Simulation summary

Compound; Case; Method; Remark; Base-10 logarithm of the uptake rate on W(110) relative to Si3N4 at 150 °C; Base-10 logarithm of the uptake rate on W(110) relative to Si3N4 at 250 °C; Base-10 logarithm of the uptake rate on W(110) relative to Si3N4 at 350 °C
pristine W(110) compared with an amorphous Si3N4 surface carrying 4.3 NH2 and 4.3 NH groups per nm²; "initial uptake of tetrakis(tert-butoxo)hafnium after the inhibitor butanal (100 Pa; a full layer wherever it stays), precursor pressure at the surface 10 Pa"; transition-state theory on optB88-vdW//r2SCAN+rVV10 (no better than guessing on published processes); "r2SCAN+rVV10 missed its lab check on sticking probabilities; first steps on ideal surfaces, not a film's selectivity; one patch of a glass that a learned potential made; the slab has a lower form; this approach missed its lab check on selectivity; uptake on W(110) may be too high"; -29.6; -25.8; -21.9